Simulation summary

CdMg3Zn2O6 (Cm) by GGA-PBEsol → energy of mixing from CdZn5O6 and CdMg5O6 in the Cm structure -5.687 meV/atom